gaseous Al2Co(acac)4(OiPr)4, from the crystal with space group C2/c, 2 formula units per primitive cell
functional: r2SCAN on an unrelaxed geometry taken from a crystal
energy gap E(S = 1/2) − E(S = 3/2): 83 kJ mol⁻¹
energy gap E(S = 5/2) − E(S = 3/2): 288 kJ mol⁻¹